When an Al vacancy defect neighboring substitutional C on the N site (Vac_Al–C_N) in AlN (charge -1, spin 1/2, about Cs symmetry, nucleus: Al with 4 N at 1.87 to 1.89 Å, 1.87 Å from the atom with the most spin, mean of 2 alike) is calculated with DD-PBE0 on HSE06 geometries (remark: this charge is never the stable one; the isotropic part lacks core polarization), the isotropic hyperfine parameter a for ²⁷Al is -28.4 MHz and the axial hyperfine coupling constant b of ²⁷Al with A∥ = a + 2b is 1.29 MHz.
When substitutional C on the O site (C_O) in α-Al2O3 (space group R-3c) (charge 0, spin 1, about C2 symmetry, nucleus: Al with 5 O at 1.83 to 2.06 Å and 1 C at 2.09 Å, 2.09 Å from the atom with the most spin, mean of 2 alike) is calculated with HSE06 hybrid DFT (remark: the isotropic part lacks core polarization), the isotropic hyperfine parameter a for ²⁷Al is 37.8 MHz and the axial hyperfine coupling constant b of ²⁷Al with A∥ = a + 2b is 6.39 MHz.